Computed values

- Sr3IrZn3 [Cmcm, orthorhombic]: r2SCAN+rVV10 calculated band gap 0.00 eV
- 1T-LiTiS2 [P-3m1]: DFT (r2SCAN) calculated band gap 0.00 eV
- Rb2ZnSnSe4 [I-42m, tetragonal]: hybrid DFT (HSE06) calculated band gap 2.76 eV
- Cs2LiPSe4 [Fddd]: DFT (r2SCAN) calculated band gap 2.22 eV
- Sr26MnO27 [Fm-3m, cubic]: r2SCAN0 calculated band gap 5.26 eV
- ordered Ba0.8Sr0.2ZrO3 [R-3m, rhombohedral]: DFT (r2SCAN) calculated band gap 3.76 eV
- Rb2KGdI6 [C2, monoclinic]: hybrid DFT (HSE06) calculated band gap 4.20 eV
- BaGeTeO6 [P312], start: r²SCAN: GW (G₀W₀@r2SCAN) calculated band gap 6.11 eV